First-principles data

CdC10N2H8I2 (Cmmm, no. 65), (010) surface plane, H2I-terminated, with 2 H beneath | r2SCAN+rVV10 | Δz of surface I (positive away from the slab center): -0.01 Å | Δz of surface H (positive away from the slab center): 0.00 Å